* rhombohedral HfZr2NbN4 (R-3m): PET-OMat-S (machine-learned potential) formation energy from the elements -1.6 eV atom⁻¹
* wurtzite-stannite Cu2HgGeS4: DFT-r2SCAN formation energy from the elements -0.4 eV atom⁻¹
* orthorhombic TiMo2Ge6 (C222): DFT-HSE06 formation energy from the elements -0.2 eV atom⁻¹
* hexagonal Y3Pt2AuZn3 (P-62m): r²SCAN+SOC (remark: doubtful: it includes the strain energy of another functional's geometry) formation energy from the elements -0.9 eV atom⁻¹
* monoclinic ScBr2I (C2/m): rVV10 formation energy from the elements -1.9 eV atom⁻¹
* monoclinic Sn6Se5 (C2/m): DFT-r2SCAN formation energy from the elements -0.3 eV atom⁻¹
* tetragonal In5P2As3 (I-4m2): DFT-r2SCAN formation energy from the elements -0.4 eV atom⁻¹
* Mg4Au3In (R-3m): PET-OMat-S (machine-learned potential) formation energy from the elements -0.5 eV atom⁻¹